compound, space group, method, result
BaMg16Zn15Te32, "C2, no. 5", HSEsol, theoretical band gap 2.49 eV
NdNiGe, Pnma, PBEsol, shear modulus 44 GPa; Young's modulus 114 GPa